| Formula | System | Functional | Remark | Isotropic C-13 hyperfine coupling of the atom with the largest spin density, charge state +1 [MHz] |
|---|---|---|---|---|
| C_Si defect near the polar-face SiO2/4H-SiC interface | 3.2 Å into 4H-SiC from interface 1 (Si face, (0001), 4H-SiC/SiO2), site bonded to 4 C | HSE06 | one site in one model; this method missed its lab check | 68.7 |